[PBEsol] D022 NbAl3 [I4/mmm], Mg substituting for Al (site 1 of 2), 1 in 27: density of states within about 0.4 eV of the Fermi level = 0.223 states/eV per atom
[MACE-MPA-0+D3(BJ) (machine-learned potential)] monoclinic CdZn3S2Te2 [Cm], substitutional silver on the zinc site (site 6 of 6), substitution level 1/12: substitution energy = 0.91 eV
[HSE06] ZrAuCu, slab cut parallel to the (100) plane, t ≈ 8 Å, outermost Au atoms replaced with Ti: density of states within about 0.2 eV of the Fermi level = 0.369 states/eV per atom, spin polarisation near the Fermi level = 43.20 %, largest spin moment on one atom = 1.548 μB
[PBEsol] Sc4Pt2PdAg [R-3m], neutral Sc-on-Ag antisite, 32-atom cell, from the pure elements: formation energy = 1.27 eV
[r2SCAN] tetragonal FrInO2 [I-42d], neutral francium vacancy, supercell of 32 atoms: mean outward shift of the defect site's first shell of neighbours = 0.012 Å, largest shift of a host atom = 0.411 Å
[HSE06] orthorhombic LaY2RhPd2Sn3(010) surface [Amm2], 6.5 Å slab: theoretical band gap = 0.00 eV
[r2SCAN] tetragonal MnFe9Co2 [P4/mmm], substitutional molybdenum on the iron site (site 4 of 4), substitution level 1/18 (remark: doubtful): density of states within about 0.4 eV of the Fermi level = 0.574 states/eV per atom, spin polarisation near the Fermi level = -14.49 %, net spin moment of the cell = 53.48 μB, largest spin moment on one atom = 2.733 μB
[r2SCAN] Pu2Rh2In [P4/mbm]: density of states within about 0.2 eV of the Fermi level = 1.230 states/eV per atom, spin polarisation near the Fermi level = 65.23 %, largest spin moment on one atom = 4.674 μB
[PBEsol] monoclinic KAuS3 [C2/c] (remark: without LO-TO splitting): highest zone-center phonon frequency = 410 cm-1
[r2SCAN] orthorhombic Zr2Al3 [Fdd2]: density of states within about 0.4 eV of the Fermi level = 0.528 states/eV per atom
[r²SCAN+D3(BJ)] rhombohedral As2SSe2 [R-3m], two-dimensional (2D) nanosheet, number of layers: 2: ionization energy = 5.33 eV
[PBEsol] SnSi5C3Ge3 [Pmm2], P substituting for C (site 1 of 3), 1 in 12: substitution energy = -0.86 eV
[r2SCAN] orthorhombic Mg2Cd2SeTe3 [Amm2]: transverse speed of sound in a polycrystal = 1.759 km/s, elastic Debye temperature = 184.1 K
[r2SCAN] triclinic In3AsSb2 [P1], substitutional germanium on the indium site (next to 3 As, 2 In and 1 Sb), substitution level 1/18: density of states within about 0.4 eV of the Fermi level = 0.335 states/eV per atom
[TASK] orthorhombic WSnS3Se [Pmm2], substitutional gallium on the tin site (next to 6 S), doped with 25% gallium: density of states within about 0.4 eV of the Fermi level = 0.333 states/eV per atom
[SevenNet-l3i5 (machine-learned potential)] rhombohedral In4Al3P7 [R3m], neutral aluminum vacancy (site 2 of 3), 42-site supercell, all Δμ = 0 relative to the elemental phases (remark: doubtful: a label or description may not fit the structure that was computed): formation energy = 3.03 eV
[HSE06] orthorhombic Y2MnPt3Al4 [C222], substitutional cadmium on the aluminum site (site 2 of 3), substitution level 1/12 (remark: doubtful: it includes the strain energy of another functional's geometry): substitution energy = 1.61 eV
[HSE06] rhombohedral ordered Cd0.75Zn0.25S(11-20) surface [R3m], 4.0 Å slab: theoretical band gap = 3.22 eV
[PBEsol] orthorhombic Fe2Ir(001) surface [Cmcm], 10.1 Å slab (remark: not the ground state; doubtful): mean distance to the nearest neighbour = 2.500 Å, distance between the film's outermost nuclei = 8.131 Å, shortest distance between two atoms = 2.491 Å
[AM05] trigonal Mg3HgZn4Te8 [P3m1], neutral zinc on the magnesium site (site 2 of 3), 48-site supercell, all Δμ = 0 relative to the elemental phases (remark: doubtful: it includes the strain energy of another functional's geometry): formation energy = 1.09 eV
[PBE0] Rb2LiSb [Cmcm]: theoretical band gap = 1.89 eV
[PET-OMAD-S (machine-learned potential)] Ca2Ni3AgSb4 [P-4m2], neutral Sb vacancy (site 2 of 3), 30-atom cell, from the pure elements: formation energy = 1.51 eV
[LDA] orthorhombic BiSbSe3 [Pmn2_1], two-dimensional (2D) nanosheet, number of layers: 3 (remark: doubtful): ionization energy = 5.21 eV
[r²SCAN+D4] Hg2Zn2S3Te [P3m1], (11-20) surface, 10.1 Å film: ionization energy = 5.23 eV